Simulation summary

[HSE06 hybrid DFT] CaFe2Si2N [I4/mmm] (remark: without LO-TO splitting): top zone-centre optical mode = 991 cm⁻¹
[GGA-PBEsol] Ga3CuP2Te2 [P-4m2] (remark: without LO-TO splitting): top zone-centre optical mode = 340 cm⁻¹